DD-PBE0 on HSE06 geometries predicts that Be on Ga's site next to Ca on Ga's site in wurtzite GaN in P63mc (charge -1, spin 1/2, about C1 symmetry, nucleus: Ga with 4 N at 1.94 to 1.96 Å, 3.25 Å from the atom with the most spin) (remark: the isotropic part lacks core polarization) has a ⁶⁹Ga isotropic hyperfine coupling of -13.1 MHz and a b(⁶⁹Ga) (axial hf term, A∥ = a + 2b) of 0.68 MHz. PBEsol on HSE06 geometries predicts that substitutional vanadium on the Ga site in monoclinic Ga₂O₃ (charge +1, spin 1/2, on the Ga site with 6 O at a mean 2.00 Å, about Cs symmetry, nucleus: Ga with 4 O at 1.82 to 1.87 Å, 3.32 Å from the atom with the most spin, mean of 2 alike) (remark: the isotropic part lacks core polarization) has a ⁶⁹Ga isotropic hyperfine coupling of 74.5 MHz and a b(⁶⁹Ga) (axial hf term, A∥ = a + 2b) of 2.63 MHz. DD-PBE0 on HSE06 geometries gives the H-vacancy pair (Hᵢ–Va_{Ga}) in zinc-blende GaP (charge -1, spin 1/2, about Cs symmetry, nucleus: Ga with 4 P at 2.35 to 2.38 Å, 2.35 Å from the atom with the most spin, mean of 2 alike) (remark: the isotropic part lacks core polarization) a ⁶⁹Ga isotropic hyperfine coupling of -33.6 MHz and a b(⁶⁹Ga) (axial hf term, A∥ = a + 2b) of 3.33 MHz. HSE gives the Te-O pair (Te_{As}–O_{As}) in zinc-blende GaAs (charge +1, spin 1/2, about C1 symmetry, nucleus: Ga with 3 As at 2.46 Å, with the most spin) (remark: this charge is never the stable one; the isotropic part lacks core polarization) a ⁶⁹Ga isotropic hyperfine coupling of 1653 MHz and a b(⁶⁹Ga) (axial hf term, A∥ = a + 2b) of 74.7 MHz.